1. tetragonal AmCu₂La₃O₈ (P4mm, tetragonal): r2SCAN meta-GGA DOS(EF) (with SOC) 0.22 per eV per atom
2. hexagonal Bi₂MnZr₃Sc₃ (P6̄2m, hexagonal): r2SCAN meta-GGA DOS(EF) (with SOC) 0.95 per eV per atom
3. orthorhombic In₄Au₂Sc₅ (Pbam, orthorhombic): r2SCAN meta-GGA DOS(EF) (with SOC) 0.54 per eV per atom
4. tetragonal Pt₈Ni (I4/mmm, tetragonal): r2SCAN meta-GGA DOS(EF) (with SOC) 0.91 per eV per atom, SOC-corrected cohesive energy 5.08 eV atom⁻¹
5. Sr2RhSn8 (P4/mmm): r2SCAN meta-GGA DOS(EF) (with SOC) 0.25 per eV per atom
6. orthorhombic CoZrHf₂ (Cmcm, orthorhombic): r2SCAN meta-GGA DOS(EF) (with SOC) 1.10 per eV per atom, SOC-corrected cohesive energy 5.72 eV atom⁻¹
7. Ba5PuS6 (C2/m): r²SCAN+rVV10 DOS(EF) (with SOC) 0.46 per eV per atom
8. trigonal TiZrSbP (P3̄m1, trigonal): r2SCAN meta-GGA DOS(EF) (with SOC) 0.30 per eV per atom
9. tetragonal Pt₃Ni₁₂Cr (P4/mmm, tetragonal): r2SCAN meta-GGA DOS(EF) (with SOC) 1.02 per eV per atom, SOC-corrected cohesive energy 4.65 eV atom⁻¹
10. monoclinic Zn₃Au₈ (C2/m, monoclinic): r2SCAN meta-GGA DOS(EF) (with SOC) 0.24 per eV per atom
11. tetragonal SnGaIn₂Ag (P4/nmm, tetragonal): r2SCAN meta-GGA DOS(EF) (with SOC) 0.40 per eV per atom
12. orthorhombic IrRhSr₂Ge₂ (Ibam, orthorhombic): r²SCAN+rVV10 DOS(EF) (with SOC) 0.47 per eV per atom
13. monoclinic GaPt₃Pd₆ (P2₁/m, monoclinic): r2SCAN meta-GGA DOS(EF) (with SOC) 1.03 per eV per atom
14. ScIr4Ge2 (P42/mnm): r2SCAN meta-GGA DOS(EF) (with SOC) 0.46 per eV per atom
15. tetragonal Al₅Mn₂Ta (I4/mmm, tetragonal): r2SCAN meta-GGA DOS(EF) (with SOC) 0.48 per eV per atom, SOC-corrected cohesive energy 4.30 eV atom⁻¹
16. tetragonal Ba₂Pd₄GeBi₃ (P4̄m2, tetragonal): r²SCAN+rVV10 DOS(EF) (with SOC) 0.54 per eV per atom
17. K2Cu2IrO6 (R-3m): r2SCAN meta-GGA DOS(EF) (with SOC) 0.51 per eV per atom, SOC-corrected cohesive energy 4.02 eV atom⁻¹
18. PdPt3Cu2 (Fddd): r2SCAN meta-GGA DOS(EF) (with SOC) 0.94 per eV per atom
19. tetragonal TiYSb (P4/nmm, tetragonal): r2SCAN meta-GGA DOS(EF) (with SOC) 0.62 per eV per atom
20. hexagonal SnTi₄C₂P (P6̄m2, hexagonal): r2SCAN meta-GGA DOS(EF) (with SOC) 0.29 per eV per atom
21. orthorhombic ordered VW₂.₅Mo₀.₅ (Pbam, orthorhombic): r2SCAN meta-GGA DOS(EF) (with SOC) 0.38 per eV per atom
22. hexagonal NiLaSb (P6₃/mmc, hexagonal): r2SCAN meta-GGA DOS(EF) (with SOC) 0.34 per eV per atom
23. hexagonal In₃AuPd₅ (P6₃/mcm, hexagonal): r2SCAN meta-GGA DOS(EF) (with SOC) 0.34 per eV per atom
24. Sr8AgSn2 (C2/m): r2SCAN meta-GGA DOS(EF) (with SOC) 0.36 per eV per atom
25. rhombohedral Al₄PdIrNi₂ (R3̄m, rhombohedral): r2SCAN meta-GGA DOS(EF) (with SOC) 0.33 per eV per atom
26. monoclinic AgPt₂IrBa₈ (P2/m, monoclinic): r2SCAN meta-GGA DOS(EF) (with SOC) 0.34 per eV per atom
27. La4IrTe3 (P2/c): r²SCAN+rVV10 DOS(EF) (with SOC) 0.55 per eV per atom
28. tetragonal Ga₂Pt₄Ca (P4₂/mnm, tetragonal): r2SCAN meta-GGA DOS(EF) (with SOC) 0.39 per eV per atom
29. monoclinic Zr₅HfSc₆ (C2/m, monoclinic): r2SCAN meta-GGA DOS(EF) (with SOC) 1.52 per eV per atom, SOC-corrected cohesive energy 4.75 eV atom⁻¹
30. V3W3Mo (P-1): r2SCAN meta-GGA DOS(EF) (with SOC) 0.62 per eV per atom
31. rhombohedral Au₁₇Ca₂ (R3̄m, rhombohedral): r2SCAN meta-GGA DOS(EF) (with SOC) 0.25 per eV per atom
32. Sr2BiF8 (Immm): r2SCAN meta-GGA DOS(EF) (with SOC) 0.26 per eV per atom